## Cl_i in a-Ga-Zn-O (Ga:Zn = 2:1), at a site where it relaxes in charge state -1 to a chloride ion with Cl–Zn bond lengths of 2.28, 2.71 and 2.82 Å, Fermi level at the CBM, relative to ½Cl2
r2SCAN meta-GGA results
remark: a learned potential made the glass; not checked against measurements; one site in one model
formation energy of the defect in the -1 charge state: -1.38 eV

## hydroxylated α-Al2O3 (0001) with a bridging OH density of 15.3 nm⁻², reaction O-H* + SiMe2(OMe)2 → O-SiMe2(OMe)* + MeOH (first ligand exchange), simulation box cross-sectional area: 1.37 nm2
r²SCAN+rVV10 results
saddle-point distance R(H···O) of the bond formed in the reaction: 1.76 Å
saddle-point distance R(Si···O) of the bond formed in the reaction: 1.73 Å
saddle-point distance R(O···H) of the bond broken in the reaction: 0.98 Å
saddle-point distance R(Si···O) of the bond broken in the reaction: 1.84 Å
TS imaginary frequency (lower bound): 943 cm-1

## the reaction Ru(CH2CHCH2)2(cod)* → Ru(CH2CHCH2)2* + cod* on Ru(0001) precovered with 1.9 CH2CHCH2 per nm², 1.59 nm² cell, cod: 1,5-cyclooctadiene
rev-vdW-DF2 results
remark: this method missed its lab check on clean surfaces' barriers; DFT didn't follow the whole path; the saddle is mainly another motion than the bond's breaking; the clean surface's value is doubtful
change in transition-state energy from the clean surface, with both energies relative to the gas: 0.59 eV

## OH-terminated α-cristobalite SiO2(101) with 4.9 single Si-OH groups per nm², gain peak (mostly the O-H stretch of hydrogen-bonded OH bonded to Si) in the infrared difference spectrum (after less before, reacting groups only, field normal to the surface, 20 cm-1 line width) of the step O-H* + Ir(EtCp)(cod) → O-Ir(cod)* + EtCpH (cod = 1,5-cyclooctadiene), computational cell 1.6 nm² in area
r²SCAN+rVV10 results
remark: such values missed their lab check in r2SCAN+rVV10; the product may have lower forms
harmonic frequency: 3522 cm-1

## m-HfO2(-111) surface, modified from bare by replacing O with 2 Cl (3.1 nm⁻²), recoil ejection of Hf from the surface, kick along the outward normal to the Hf atom, which has 5 Hf-O and 1 Hf-Cl bonds to the surface and lies 2.63 Å below the highest atom, 1.31 nm² cell at 0 K, one trajectory after a recoil of 22.56 eV, the departing fragment being the kicked atoms with any ligands that hung on them, less any that have broken away
r²SCAN molecular dynamics results
remark: may be off, as the trajectory didn't conserve energy well
Δz of the departing fragment at 456.04 fs: 6.51 Å

## amorphous indium gallium zinc oxide with an atomic ratio of In:Ga:Zn = 10:1:1, Ga atom (bonded to 4 O; 3.91 Å from the defect) at an O vacancy (charge +2; the missing O was bonded to 4 In; nearest metals In at 2.2 Å, In at 2.4 Å, In at 2.7 Å, In at 2.8 Å and In at 3.5 Å)
LAK on r²SCAN geometries results
remark: such values missed their lab check; a learned potential made the glass
⁷¹Ga NMR quadrupolar coupling parameter C_Q: -16.0 MHz

## indium gallium oxide (amorphous, 1 In per 2 Ga), Ga atom (neighbours O at 1.83, 1.84, 1.85 and 1.89 Å; nearest metal Ga at 3.03 Å; 5.36 Å from the defect) at an O vacancy holding one H (charge 0; as H on metal; the missing O was bonded to 1 In and 3 Ga; nearest metals Ga at 1.4 Å, Ga at 2.2 Å, In at 2.3 Å, Ga at 2.7 Å and Ga at 3.3 Å)
HSE06 on r²SCAN geometries results
remark: not checked against measurements; a learned potential made the glass; it may ionize in a larger cell; this method's Ga and In couplings were 30 to 70% too small in two measured radicals; the isotropic part lacks core polarization; this form is never the stable one in HSE06
isotropic component of the ⁶⁹Ga hyperfine coupling tensor: 103 MHz
smallest-magnitude principal value of the ⁶⁹Ga hyperfine tensor: 100 MHz
intermediate-magnitude principal value of the ⁶⁹Ga hyperfine tensor: 100 MHz
⁶⁹Ga hyperfine principal value (largest in magnitude): 109 MHz

## beta-Ga2O3 in C2/m, K_Ga, at the Ga site with 6 O neighbors (average distance 2.00 Å), spin moment 1 μB in the +1 charge state and 0 μB in the 0 charge state
DD-r²SCAN results
remark: the same atoms are lower as another defect
(0/+) donor level above the valence band: 1.86 eV
(0/+) donor level below the conduction band: 3.68 eV

## Sb2Te3, recoiling Te atom, tetradymite structure, bonded to 6 Sb, 140-atom cell at 0 K, at r2SCAN+rVV10's lattice, kicked about 3° off [10-10], 36° from pointing at a bonded neighbour, on a line that passes 1.9 Å from the Sb atom 2.6 Å ahead, one trajectory after a recoil of 10.9 eV
r²SCAN molecular dynamics results
time of maximum potential energy: 185.7 fs
displacement of the primary knock-on atom from its lattice site at maximum potential energy: 2.61 Å
shortest Sb-Sb interatomic distance in the supercell during the trajectory: 3.56 Å
shortest Sb-Te interatomic distance in the supercell during the trajectory: 2.33 Å
shortest Te-Te interatomic distance in the supercell during the trajectory: 2.72 Å

## Si(100)-(2×1) slab with one OH at the same end of every dimer in a row and one H at the opposite end, C atom (in C4H12O4Ti; bonded to 3 H and O; C-O 1.40 Å; one of 3 alike) of reacted Ti(OMe)4 (turned into C4H13O5Ti (with OH from the slab, on Si)), adsorbed at a surface density of 0.85 × 10¹⁴ per cm²
r²SCAN on r²SCAN+rVV10 geometries results
remark: the surface is metastable, as it has a lower form; other products may be lower
net Bader charge of the carbon atom in the ground state: 0.56 e
final-state Bader charge of C, including the core-hole charge: -0.53 e
adsorbate Bader electron gain in the core-hole state (overstates charge transfer): 0.11
full span of initial-state C 1s XPS shifts within the set of like atoms (highest − lowest): 0.23 eV

## GeH(GeH3)2-GeH3 as a germanium cluster model, Ge-Ge bond oxidized by H2O2(aq) with NH3(aq), one-step oxidation mechanism, with 3 additional explicit waters, etchant as a preformed complex at 1 M
ωB97M-V/C-PCM//B3LYP-D4 results
remark: this method missed its lab check; ωB97M-V's barriers for Ge and SiGe are far above those from measured etch rates
ΔG‡ at 25 °C (maximum rise in G from the reactants or any prior minimum): 145.1 kJ mol⁻¹
log10 of the reaction rate per bond in 1/s from the Eyring equation at 25 °C with the preassociated etchant complex at 1 M: -12.6

## Pca2₁ HfO2 with 6.25% Li on cation sites, compensated by vacancies on 4.69% of O sites, mechanically free, single Hf30Li2O61 SQS, monodomain, long axis as 1, polarization as 3, sign of P taken from the fluorite reference
DFT (PBEsol) results
remark: not checked against measurements
stiffness tensor element c11: 284 GPa
stiffness tensor element c22: 364 GPa
stiffness tensor element c33: 380 GPa
stiffness tensor element c23: 125 GPa
stiffness tensor element c13: 105 GPa
stiffness tensor element c12: 134 GPa

## bare θ-TaN(0001), Ta-terminated, etch step CF4(g) → CF3 (on 3 Ta) + F (on 3 Ta) (CF4 breaking its C-F bond), periodic surface cell, 0.89 nm² in area
r²SCAN+rVV10 results
remark: not checked against measurements; a structure isn't fully relaxed; the surface is metastable, as it has a lower form
reverse activation energy: 4.06 eV

## amorphous InGaZnO4, In atom (bonded to 6 O; 3.92 Å from the defect) at an O vacancy (charge +2; the missing O was bonded to 1 In, 1 Ga and 2 Zn; nearest metals Zn at 1.9 Å, Ga at 2.0 Å, Zn at 2.4 Å, In at 2.5 Å and Ga at 3.2 Å)
HSE06 on r²SCAN geometries results
remark: such values missed their lab check, which had only other elements; a learned potential made the glass
¹¹⁵In NQCC (C_Q): -133 MHz

## surface reaction CH3CH2OH_ads → CH3CH2O_ads + H_ads on Mo(110) with 2.9 × 10¹⁴ cm⁻² of preadsorbed (CH3)3CN, slab area 1.75 × 10⁻¹⁴ cm² per cell
harmonic transition-state theory on r²SCAN+rVV10//rev-vdW-DF2 results
remark: the same calculation in rev-vdW-DF2 missed its lab check on clean surfaces' barriers
log10(k_1/s⁻¹), forward step, T = 200 °C: 9.1
log10(k_1/s⁻¹), forward step, T = 300 °C: 9.6
log10(k_1/s⁻¹), forward step, T = 400 °C: 10.0
base-10 logarithm of the per-site reverse rate constant in s⁻¹ at 300 °C and unit coverages: -5.0

## HfSiO4 in I41/amd, B on Si's site next to a vacancy of O, charge 0, spin 1/2, about Cs symmetry, nucleus: Hf with 7 O at 2.10 to 2.29 Å, 3.61 Å from the atom with the most spin
HSE06 hybrid DFT results
spin density integrated over the atom's Voronoi cell: 0.263 electrons
site-projected net spin of s character (PAW sphere): 0.003 electrons
PAW-sphere p spin population of the atom: 0.006 electrons
N_d↑ − N_d↓ in the atom's PAW sphere: 0.162 electrons